Calculated properties

Compound  Space group  Case  Method  Result
LiAuNb  Cmme, No. 67  at 9 GPa  HISS  volume 14.9 Å^3/atom
Al₂In₃P₃As₂  R3m, No. 160  at 6 GPa  PBE0  volume 22.8 Å^3/atom
Cs2PtH2  I4/mmm  -  DD-PBE0  calculated electronic band gap 2.90 eV
Zn₃S₂Te  I-4m2, No. 119  -  Stillinger-Weber (force field)  volume 22.8 Å^3/atom